DFT results

Within PET-OMat-S (machine-learned potential), rhombohedral Sc<sub>8</sub>Si<sub>4</sub>TeSe<sub>3</sub> in R-3m is found to have a bulk modulus of 71 GPa.

YTiPt6 in P4/mmm (+1.12% shear strain between [110] and [001]) was studied in DFT-PBEsol, where its density of states within about 0.2 eV of the Fermi level equals 0.481 states/eV per atom, its energy relative to the unstrained cell equals 0.733 meV/atom and its shear stress equals 1.337 GPa.